Simulation summary

rev-vdW-DF2 run on SrMgPtGa2 (No. 44), (100)-oriented surface, 6.5 Å film finished: vacuum work function = 3.7 eV
DFT (LDA) run on Zr4N3 (No. 139), (100)-oriented surface, 11.4 Å film finished: vacuum work function = 2.6 eV
r2SCAN+SOC run on Mg2Pd4In3 (No. 164), Va_In^× defect (14-fold site), 36-atom cell, from the pure elements (remark: doubtful: it includes the strain energy of another functional's geometry) finished: ΔE_f = 0.7 eV
DFT (LDA) run on Pb3SSe2 (P-1), As substituting for Se (site 1 of 2), 1 in 8 (remark: doubtful: it includes the strain energy of another functional's geometry) finished: substitution energy E_sub = 1.3 eV
DFT-PBEsol run on GaTaO4 (No. 109), (100)-oriented surface, 9.8 Å film finished: calculated minimum direct band gap = 1.822 eV
HSE06+D3 run on SnSe5 (C2/m), sheet, 2 layers finished: calculated band gap = 1.1 eV
HSEsol+SOC run on InTaOBr4 (No. 5), 2D slab, 2 layers finished: conduction band minimum below the vacuum level = 5.0 eV
PET-OMAD-S (machine-learned potential) run on Mg2RhAl4Ge2 (No. 12), Rh_Ge^× defect, 36-atom cell, from the pure elements finished: ΔE_f = -0.9 eV
AM05 run on Ga2Mg3Bi3 (Fmmm) (remark: doubtful: it includes the strain energy of another functional's geometry) finished: ΔE_f = 0.0 eV per atom
PET-OMAD-S (machine-learned potential) run on InGaAl2B2Sb6 (No. 5) finished: polycrystalline shear modulus in the Voigt-Reuss-Hill approximation = 28.64 GPa, Young's modulus E in the Hill approximation = 74.13 GPa, highest Γ-point phonon frequency of the simulation cell = 486.9 cm^-1, ΔH_mix relative to InAlBSb3 (Imm2) and GaAlBSb3 (Imm2) = 4.154 meV atom⁻¹, Poisson's ratio (Hill) = 0.294, Vickers hardness (empirical model) = 4.324 GPa
DFT-PBEsol run on Pb5CdSe6 (No. 12) (remark: doubtful) finished: CBM effective mass = 0.17 mₑ
r2SCAN+D3(BJ) run on HfZrIr4 (No. 216) finished: ΔE_f = -0.7 eV per atom